Simulation summary

| Crystal | Symmetry | System | Method | Remark | Result |
|---|---|---|---|---|---|
| HfTeSe4 | P2/m, #10 | sheet, 2-layer-thick film | rVV10 | doubtful | hole eff. mass (directional harmonic avg.) 0.384 m0 |
| Ca3N2 | C2/m, #12 | carbon atom occupying a nitrogen lattice site (C_{N}) (site 2 of 3), 1 of 12 replaced | HSE06 | doubtful: two programs disagree under PBEsol | largest atomic spin magnetic moment 0.657 μ_B |